TASK predicts that wolframite-type NiMoO₄ (spins up-up-down) has a total magnetic moment per atom of 0.1 μB per atom. rSCAN predicts that KRhF6 (R-3) has a total magnetic moment per atom of 0.2 μB per atom. rev-vdW-DF2 gives trigonal HfVSnS₆ (P3m1, #156) (spins ferromagnetic) a total magnetic moment per atom of 0.1 μB per atom. DFT (PBEsol) predicts that tetragonal CaAg₂CuF₈ (I4̄, #82) (on the lattice of BaAg2CuF8) has a total magnetic moment per atom of 0.0 μB per atom. DFT (LDA) predicts that Fe3N8 (R-3m) (spins 120° order) has a total magnetic moment per atom of 0.0 μB per atom. WC gives monoclinic Fe₂Au₆Li (C2/m, #12) (on the lattice of Fe2Au6Cu) a total magnetic moment per atom of 0.7 μB per atom. DFT (PBEsol) gives PdF2-type NiF2 (Pa-3) (spins up-up-down-down) a total magnetic moment per atom of 0.0 μB per atom. DFT (PBEsol) predicts that orthorhombic WCo₅ (Cmmm, #65) has a total magnetic moment per atom of 0.6 μB per atom.